DFT results

monoclinic AgAlP₂Se₆ (C2, no. 5) by Boltzmann equation in r2SCAN+rVV10 => coherence fraction κC/(κP + κC) at room temperature from r2SCAN BTE calculations 19.36 %, highest-to-lowest directional ratio of lattice thermal conductivity κl at room temperature obtained by solving the BTE with r2SCAN force constants 2.54, minimum over directions of the lattice thermal conductivity (LTC) at room temperature using r²SCAN with a dispersion correction 0.418 W/(m K), mean relative phonon linewidth at room temperature (dispersion-corrected r2SCAN) 6.4 %, average κL at room temperature (BTE, r2SCAN) 0.82 W/(m K)